First-principles data

When Pd(100)/MgSiAs2(110) is calculated with r2SCAN+rVV10 (remark: this method failed a lab check: work of separation), the interfacial work of separation is 3.12 J m-2.

When Ti3AlC(100)/TiAl3(001) is calculated with r2SCAN+rVV10, the interfacial work of separation is 3.45 J m-2, the shortest interatomic distance across the interface is 2.04 Å and the contact potential difference Φ(film) − Φ(substrate) is 0.02 eV.

When HgIn(11-20)/SrCuAs(10-10) is calculated with r2SCAN+rVV10 (remark: this method failed a lab check: work of separation), the interfacial work of separation is 1.14 J m-2.

When Cmcm HfTe5(010) on P-3m1 La2O3(01-11) is calculated with r2SCAN+rVV10 (remark: this method failed a lab check: work of separation), the interfacial work of separation is 0.32 J m-2.

When YAg(100)/MoP(10-10) is calculated with r2SCAN+rVV10, the interfacial work of separation is 3.89 J m-2, the shortest interatomic distance across the interface is 2.70 Å and the contact potential difference Φ(film) − Φ(substrate) is -2.00 eV.

We ran r2SCAN+rVV10 on CdP2(110)/CuGaS2(101) and found that its interfacial work of separation is 1.08 J m-2, its shortest interatomic distance across the interface is 2.27 Å and its interfacial dipole energy is -0.51 eV.

When Co2FeAl(111)/K2SnCl6(111) is calculated with r2SCAN+rVV10 (remark: this method failed a lab check: work of separation), the interfacial work of separation is 1.58 J m-2.

When ScTaO4(010)/rhombohedral Ga2O3(10-11) is calculated with r2SCAN+rVV10, the interfacial work of separation is 1.63 J m-2, the shortest interatomic distance across the interface is 1.93 Å and the interfacial dipole energy is -0.86 eV.